[HSE06 on r²SCAN geometries] non-crystalline InGaZnO4, Ga atom (bonded to 5 O at 1.86 to 2.00 Å), pristine, quenched model 5 (remark: such values missed their lab check; a learned potential made the glass): quadrupole coupling C_Q of ⁷¹Ga = 25.2 MHz